DFT results

Sc<sub>2</sub>ZrSnC (P4/mmm, #123) by DFT (r2SCAN) -> DOS(E<sub>F</sub>) 0.52 per eV per atom
K<sub>3</sub>MnBrF<sub>6</sub> (P4/mbm, #127) by r2SCAN+U -> heat of formation -2.71 eV/atom
C7H10O6 (P21) by r2SCAN+rVV10 -> electron effective mass along the b axis 1.9 m0, a-axis electron effective mass 7.4 m0
Nb<sub>4</sub>GaSnC<sub>2</sub> (P-6m2, #187) by DFT (r2SCAN) -> Bader partial charge averaged over Nb sites 1.28 e, Bader partial charge averaged over Ga sites -0.71 e, Bader partial charge averaged over Sn sites -0.65 e, Bader partial charge averaged over C sites -1.87 e
RbKSiS<sub>3</sub> (C2/m, #12) by r2SCAN+rVV10 -> density-of-states mass of conduction electrons 1.1 m0, effective density of states in the conduction band at 300 K 3e+19 cm⁻³, energy separation to the next conduction band 0.87 eV, effective mass of a hole (m*<sub>h</sub>) 4.4 m0, m*<sub>DOS</sub>,h 4.1 m0, 300 K effective density of valence-band states N<sub>V</sub> 2.1e+20 cm⁻³
TiCoIr<sub>6</sub> (P4/mmm, #123) by DFT (r2SCAN) (remark: metallic, and in good metals electrons carry most of the heat) -> bulk-to-shear modulus ratio 1.80, compressional wave velocity 5.45 km/s, speed of sound (transverse waves) 3.08 km/s, average sound velocity 3.42 km/s, Debye temperature T<sub>D</sub> 423 K, κ<sub>min</sub> 1.1 W/m-K
NaAcPo<sub>2</sub> (R-3m, #166) by r2SCAN+rVV10 -> density-of-states mass of conduction electrons 1.1 m0, effective density of states in the conduction band at 300 K 3e+19 cm⁻³, energy separation to the next conduction band 1.73 eV, effective mass of a hole (m*<sub>h</sub>) 0.73 m0, m*<sub>DOS</sub>,h 1.5 m0, 300 K effective density of valence-band states N<sub>V</sub> 4.6e+19 cm⁻³
YMoGe (Pnma, #62) by DFT (r2SCAN) -> DOS(E<sub>F</sub>) 0.44 per eV per atom
K<sub>2</sub>LiScCl<sub>6</sub> (P2<sub>1</sub>/c, #14) by r2SCAN+rVV10 -> electron effective mass in a direction tilted 6 degrees from the perpendicular to the ab plane 5.8 m0, electron effective mass along the b axis 7.5 m0, electron effective mass m<sub>e</sub>* at 6° from a 10 m0
K<sub>2</sub>HgSe<sub>2</sub> (C2/m, #12) by r2SCAN+rVV10 -> shortest Hg–Se distance 2.42 angstrom, shortest K–Se distance 3.29 angstrom
C<sub>5</sub>H<sub>6</sub>ClN<sub>3</sub>O<sub>3</sub> (P2<sub>1</sub>/c, #14) by r2SCAN+rVV10 -> N 2p electron count per atom (filled states) 3.1, occupied N 2p band center relative to the valence band maximum -6.52 eV, Cl 3p electron count per atom (filled states) 5.1, occupied Cl 3p band center relative to the valence band maximum -3.35 eV
Sn<sub>3</sub>PSe<sub>2</sub> (I4/mmm, #139) by r2SCAN+rVV10 -> shortest Sn–P distance 2.76 angstrom, shortest Sn–Se distance 2.90 angstrom